First-principles data

a-Si0.05C0.95 (3.450 g/cm3) / r2SCAN+rVV10 (remark: a learned potential made the glass; the glass is under strong stress) / harmonic heat capacity (100 K) 0.0486 J/(g K) / harmonic heat capacity (150 K) 0.143 J/(g K) / harmonic heat capacity (200 K) 0.276 J/(g K) / harmonic heat capacity (250 K) 0.433 J/(g K) / harmonic heat capacity (300 K) 0.597 J/(g K) / harmonic heat capacity (400 K) 0.898 J/(g K)
C10Fe75P15 amorphous alloy / r2SCAN meta-GGA (remark: a learned potential made the glass) / harmonic heat capacity (100 K) 0.244 J/(g K) / harmonic heat capacity (150 K) 0.342 J/(g K) / harmonic heat capacity (200 K) 0.399 J/(g K) / harmonic heat capacity (250 K) 0.434 J/(g K) / harmonic heat capacity (300 K) 0.457 J/(g K) / harmonic heat capacity (400 K) 0.483 J/(g K)
amorphous Hf61Ba39 oxide / r2SCAN+rVV10 (remark: a learned potential made the glass) / harmonic heat capacity (100 K) 0.140 J/(g K) / harmonic heat capacity (150 K) 0.192 J/(g K) / harmonic heat capacity (200 K) 0.230 J/(g K) / harmonic heat capacity (250 K) 0.258 J/(g K) / harmonic heat capacity (300 K) 0.278 J/(g K) / harmonic heat capacity (400 K) 0.303 J/(g K)
a-Nb0.87Si0.13O2.435 / r2SCAN+rVV10 (remark: a learned potential made the glass; the cells have voids) / harmonic heat capacity (500 K) 0.602 J/(g K) / harmonic heat capacity (600 K) 0.626 J/(g K)
amorphous Si79P15Al6 oxide / r2SCAN+rVV10 (remark: a learned potential made the glass; the cells have voids) / harmonic heat capacity (500 K) 0.967 J/(g K) / harmonic heat capacity (600 K) 1.03 J/(g K)
a-HfO2-SiO2-Ta2O5 (46.2 mol% SiO2 and 2.6 mol% Ta2O5, balance HfO2) / r2SCAN+rVV10 (remark: a learned potential made the glass) / harmonic heat capacity (100 K) 0.145 J/(g K) / harmonic heat capacity (150 K) 0.217 J/(g K) / harmonic heat capacity (200 K) 0.275 J/(g K) / harmonic heat capacity (250 K) 0.322 J/(g K) / harmonic heat capacity (300 K) 0.358 J/(g K) / harmonic heat capacity (400 K) 0.410 J/(g K)
a-ZrO2-HfO2-La2O3 (32.8 mol% HfO2 and 2.6 mol% La2O3, balance ZrO2) / r2SCAN+rVV10 (remark: a learned potential made the glass) / harmonic heat capacity (100 K) 0.148 J/(g K) / harmonic heat capacity (150 K) 0.228 J/(g K) / harmonic heat capacity (200 K) 0.290 J/(g K) / harmonic heat capacity (250 K) 0.336 J/(g K) / harmonic heat capacity (300 K) 0.369 J/(g K) / harmonic heat capacity (400 K) 0.411 J/(g K)
a-SiO2-P2O5-CaO-Y2O3 (11.4 mol% CaO, 8.6 mol% P2O5 and 5.7 mol% Y2O3, balance SiO2) / r2SCAN+rVV10 (remark: a learned potential made the glass) / harmonic heat capacity (100 K) 0.265 J/(g K) / harmonic heat capacity (150 K) 0.402 J/(g K) / harmonic heat capacity (200 K) 0.513 J/(g K) / harmonic heat capacity (250 K) 0.605 J/(g K) / harmonic heat capacity (300 K) 0.681 J/(g K) / harmonic heat capacity (400 K) 0.796 J/(g K)
amorphous Al60La40 oxide / r2SCAN+rVV10 (remark: a learned potential made the glass) / harmonic heat capacity (500 K) 0.568 J/(g K) / harmonic heat capacity (600 K) 0.590 J/(g K)
amorphous Sn42In31Ga27 oxide / r2SCAN+rVV10 (remark: a learned potential made the glass) / harmonic heat capacity (500 K) 0.459 J/(g K) / harmonic heat capacity (600 K) 0.474 J/(g K)
Cu42Hf58 amorphous alloy / r2SCAN meta-GGA (remark: a learned potential made the glass) / harmonic heat capacity (100 K) 0.144 J/(g K) / harmonic heat capacity (150 K) 0.167 J/(g K) / harmonic heat capacity (200 K) 0.177 J/(g K) / harmonic heat capacity (250 K) 0.182 J/(g K) / harmonic heat capacity (300 K) 0.185 J/(g K) / harmonic heat capacity (400 K) 0.188 J/(g K)
a-(SiO2)0.722(Na2O)0.278 / r2SCAN+rVV10 (remark: a learned potential made the glass) / harmonic heat capacity (500 K) 1.02 J/(g K) / harmonic heat capacity (600 K) 1.07 J/(g K)
amorphous Si73Ca16Al11 oxide / r2SCAN+rVV10 (remark: a learned potential made the glass) / harmonic heat capacity (500 K) 0.951 J/(g K) / harmonic heat capacity (600 K) 1.01 J/(g K)
a-In2O3-ZnO-WO3 (33.8 mol% ZnO and 19.1 mol% WO3, balance In2O3) / r2SCAN+rVV10 (remark: a learned potential made the glass) / harmonic heat capacity (100 K) 0.172 J/(g K) / harmonic heat capacity (150 K) 0.244 J/(g K) / harmonic heat capacity (200 K) 0.299 J/(g K) / harmonic heat capacity (250 K) 0.338 J/(g K) / harmonic heat capacity (300 K) 0.367 J/(g K) / harmonic heat capacity (400 K) 0.403 J/(g K)
amorphous Fe78B12Nb10 / r2SCAN meta-GGA (remark: a learned potential made the glass) / harmonic heat capacity (500 K) 0.440 J/(g K) / harmonic heat capacity (600 K) 0.446 J/(g K)
a-Si0.64N0.18C0.1H0.08 (2.535 g/cm3) / r2SCAN+rVV10 (remark: a learned potential made the glass) / harmonic heat capacity (500 K) 0.940 J/(g K) / harmonic heat capacity (600 K) 0.989 J/(g K)
a-Y2O3-HfO2 (37 mol% Y2O3, balance HfO2) / r2SCAN+rVV10 (remark: a learned potential made the glass) / harmonic heat capacity (500 K) 0.392 J/(g K) / harmonic heat capacity (600 K) 0.403 J/(g K)
amorphous Sb39Se40Te21 / r2SCAN+rVV10 (remark: a learned potential made the glass) / harmonic heat capacity (100 K) 0.189 J/(g K) / harmonic heat capacity (150 K) 0.212 J/(g K) / harmonic heat capacity (200 K) 0.221 J/(g K) / harmonic heat capacity (250 K) 0.226 J/(g K) / harmonic heat capacity (300 K) 0.229 J/(g K) / harmonic heat capacity (400 K) 0.232 J/(g K)
a-In2O3-Ga2O3-ZnO-SnO2 (25.4 mol% ZnO, 16.7 mol% Ga2O3 and 15.9 mol% SnO2, balance In2O3) / r2SCAN+rVV10 (remark: a learned potential made the glass) / harmonic heat capacity (500 K) 0.460 J/(g K) / harmonic heat capacity (600 K) 0.473 J/(g K)
a-Si0.94Y0.06OxNy (N/(N+O) = 0.35) / r2SCAN+rVV10 (remark: a learned potential made the glass) / harmonic heat capacity (500 K) 0.911 J/(g K) / harmonic heat capacity (600 K) 0.974 J/(g K)
Ti0.6Ta0.2Zr0.2 amorphous alloy / r2SCAN meta-GGA (remark: a learned potential made the glass; some cells are partly ordered) / harmonic heat capacity (100 K) 0.198 J/(g K) / harmonic heat capacity (150 K) 0.245 J/(g K) / harmonic heat capacity (200 K) 0.266 J/(g K) / harmonic heat capacity (250 K) 0.278 J/(g K) / harmonic heat capacity (300 K) 0.284 J/(g K) / harmonic heat capacity (400 K) 0.291 J/(g K)
amorphous Al59Zr41 oxide / r2SCAN+rVV10 (remark: a learned potential made the glass) / harmonic heat capacity (100 K) 0.189 J/(g K) / harmonic heat capacity (150 K) 0.319 J/(g K) / harmonic heat capacity (200 K) 0.429 J/(g K) / harmonic heat capacity (250 K) 0.516 J/(g K) / harmonic heat capacity (300 K) 0.582 J/(g K) / harmonic heat capacity (400 K) 0.670 J/(g K)
a-Ge39S38Sb23 / r2SCAN+rVV10 (remark: a learned potential made the glass) / harmonic heat capacity (100 K) 0.226 J/(g K) / harmonic heat capacity (150 K) 0.281 J/(g K) / harmonic heat capacity (200 K) 0.311 J/(g K) / harmonic heat capacity (250 K) 0.327 J/(g K) / harmonic heat capacity (300 K) 0.338 J/(g K) / harmonic heat capacity (400 K) 0.349 J/(g K)
a-SnO2-ZnO-WO3 (32 mol% ZnO and 16 mol% WO3, balance SnO2) / r2SCAN+rVV10 (remark: a learned potential made the glass) / harmonic heat capacity (100 K) 0.171 J/(g K) / harmonic heat capacity (150 K) 0.246 J/(g K) / harmonic heat capacity (200 K) 0.303 J/(g K) / harmonic heat capacity (250 K) 0.346 J/(g K) / harmonic heat capacity (300 K) 0.379 J/(g K) / harmonic heat capacity (400 K) 0.421 J/(g K)
a-In2O3-SiO2-WO3 (33.3 mol% In2O3 and 26.7 mol% WO3, balance SiO2) / r2SCAN+rVV10 (remark: a learned potential made the glass) / harmonic heat capacity (500 K) 0.471 J/(g K) / harmonic heat capacity (600 K) 0.491 J/(g K)
a-Si–N (90 at.% Si and 10 at.% N, 2.528 g/cm3) / r2SCAN+rVV10 (remark: a learned potential made the glass) / harmonic heat capacity (500 K) 0.840 J/(g K) / harmonic heat capacity (600 K) 0.866 J/(g K)
a-Si0.465N0.535 (2.68 g/cm3) / r2SCAN+rVV10 (remark: a learned potential made the glass) / harmonic heat capacity (100 K) 0.171 J/(g K) / harmonic heat capacity (150 K) 0.329 J/(g K) / harmonic heat capacity (200 K) 0.477 J/(g K) / harmonic heat capacity (250 K) 0.605 J/(g K) / harmonic heat capacity (300 K) 0.711 J/(g K) / harmonic heat capacity (400 K) 0.865 J/(g K)
a-Ta0.82Zr0.18O2.41 / r2SCAN+rVV10 (remark: a learned potential made the glass) / harmonic heat capacity (100 K) 0.133 J/(g K) / harmonic heat capacity (150 K) 0.196 J/(g K) / harmonic heat capacity (200 K) 0.245 J/(g K) / harmonic heat capacity (250 K) 0.281 J/(g K) / harmonic heat capacity (300 K) 0.309 J/(g K) / harmonic heat capacity (400 K) 0.346 J/(g K)
a-Si0.71Y0.2La0.09OxNy (N/(N+O) = 0.32) / r2SCAN+rVV10 (remark: a learned potential made the glass) / harmonic heat capacity (100 K) 0.201 J/(g K) / harmonic heat capacity (150 K) 0.313 J/(g K) / harmonic heat capacity (200 K) 0.407 J/(g K) / harmonic heat capacity (250 K) 0.485 J/(g K) / harmonic heat capacity (300 K) 0.549 J/(g K) / harmonic heat capacity (400 K) 0.642 J/(g K)
a-In0.8Ga0.2O1.5 / r2SCAN+rVV10 (remark: a learned potential made the glass) / harmonic heat capacity (100 K) 0.171 J/(g K) / harmonic heat capacity (150 K) 0.247 J/(g K) / harmonic heat capacity (200 K) 0.305 J/(g K) / harmonic heat capacity (250 K) 0.348 J/(g K) / harmonic heat capacity (300 K) 0.378 J/(g K) / harmonic heat capacity (400 K) 0.416 J/(g K)
a-SiO2-Al2O3-MgO (20.5 mol% Al2O3 and 20.5 mol% MgO, balance SiO2) / r2SCAN+rVV10 (remark: a learned potential made the glass) / harmonic heat capacity (500 K) 1.00 J/(g K) / harmonic heat capacity (600 K) 1.06 J/(g K)
a-PbO-ZrO2-Al2O3 (40 mol% ZrO2 and 17.6 mol% Al2O3, balance PbO) / r2SCAN+rVV10 (remark: a learned potential made the glass) / harmonic heat capacity (100 K) 0.159 J/(g K) / harmonic heat capacity (150 K) 0.226 J/(g K) / harmonic heat capacity (200 K) 0.278 J/(g K) / harmonic heat capacity (250 K) 0.317 J/(g K) / harmonic heat capacity (300 K) 0.345 J/(g K) / harmonic heat capacity (400 K) 0.382 J/(g K)